K₄ZnP₂ in No. 166 by r²SCAN+rVV10 => D_calc 2.02 g/cm³, energy relative to competing phases -60 meV/atom, cohesive energy per atom 2.30 eV atom⁻¹
Ti₂CuCd in No. 99 by PBEsol => D_calc 7.03 g/cm³, N(EF) 0.40 per eV per atom
KTl₃UO₅ in No. 8 by r²SCAN => D_calc 8.19 g/cm³, energy relative to competing phases 30 meV/atom, cohesive energy per atom 4.66 eV atom⁻¹
RaNi₁₂B₆ in No. 63 by r²SCAN => D_calc 8.03 g/cm³, energy relative to competing phases 82 meV/atom, cohesive energy per atom 5.17 eV atom⁻¹, N(EF) 0.53 per eV per atom
K2ZrO3 in P63/mcm by r²SCAN => D_calc 3.93 g/cm³, cohesive energy per atom 5.35 eV atom⁻¹ [experimental value: K2ZrO3 (Pnma): density 3.3 g/cm³ (single crystal, X-ray density, X-ray diffraction)]
RbGeCl₃ in No. 11 by r²SCAN+rVV10 => D_calc 2.97 g/cm³, energy relative to competing phases -28 meV/atom, cohesive energy per atom 3.33 eV atom⁻¹
BaY₂In₃ in No. 123 by PBE => D_calc 6.03 g/cm³, energy relative to competing phases 16 meV/atom, cohesive energy per atom 3.34 eV atom⁻¹, N(EF) 0.70 per eV per atom
Au2TlP2 in Cmcm by r²SCAN => D_calc 10.33 g/cm³, energy relative to competing phases -59 meV/atom, cohesive energy per atom 3.33 eV atom⁻¹, N(EF) 0.29 per eV per atom
Y₂RuIn in No. 123 by r²SCAN+rVV10 => D_calc 7.15 g/cm³, energy relative to competing phases -35 meV/atom, cohesive energy per atom 5.03 eV atom⁻¹, N(EF) 0.40 per eV per atom
BaPt in No. 194 by r²SCAN => D_calc 9.06 g/cm³, cohesive energy per atom 4.74 eV atom⁻¹, N(EF) 0.25 per eV per atom
CsLiRu₂As₂ in No. 99 by r²SCAN+rVV10 => D_calc 5.76 g/cm³, cohesive energy per atom 4.12 eV atom⁻¹, N(EF) 0.328 per eV per atom
LaIr₂SiAs in No. 129 by r²SCAN => D_calc 11.50 g/cm³, cohesive energy per atom 6.11 eV atom⁻¹, N(EF) 0.434 per eV per atom